DFT results

## ordered SnPtS3Te0.5Se0.5 (Cm)
vdW-DF2 results
V/N: 25.1 Å3/atom

## HfN6TiZr4 (P4mm)
DFT-PBEsol results
stiffness matrix element C33: 582.8 GPa
stiffness matrix element C44: 128.4 GPa
Poisson's ratio from the Hill-averaged bulk and shear moduli: 0.245
longitudinal sound velocity vl (polycrystalline): 7.760 km s⁻¹
shear sound speed (polycrystalline): 4.508 km s⁻¹
Debye temperature ΘD from the average sound velocity: 662.1 K

## AgBa2Cu3O4 (C2/m)
MACE-MPA-0 (machine-learned potential) results
E_f: -1.38 eV per atom

## CN2Zr3 (Immm)
PET-OMat-S (machine-learned potential) results
E_f: -1.56 eV per atom

## TiV2CN2 (I4mm)
HSE03 results
computed bandgap energy: 0.00 eV

## As2CaMg2O8 (P-3), on the lattice of CaMg2P2O8
DFT-r2SCAN results
remark: without LO-TO splitting
top zone-centre optical mode: 1065 cm⁻¹

## ordered ZrAgGa0.5Al0.5 (P-6m2)
DFT (LDA) results
remark: doubtful: it includes the strain energy of another functional's geometry
E_f: -0.33 eV per atom

## LiS (P-1)
B1WC results
computed bandgap energy: 2.73 eV